Within optB88-vdW, WNb₂Al (space group P4/mmm) is found to have a volume per atom of 17 Å³ per atom.

Within BLYP, TiAgF₆ (space group P1̄) (+1.5% (001) biaxial strain, out-of-plane dimension fixed) is found to have a largest atomic spin magnetic moment of 0.604 μB.

Cs₂SrMnBr₆ (space group Fm3̄m) was studied in hybrid DFT (HSE06), where its volume per atom equals 37 Å³ per atom.

Al₂SeSH₂ (space group P1) was studied in r2SCAN+D3(BJ) (remark: doubtful: the cell and its end members may not have kept one structure), where its energy of mixing ΔE_mix (reference states: AlSeH and AlSH, both in space group P1) equals 2.898 meV per atom.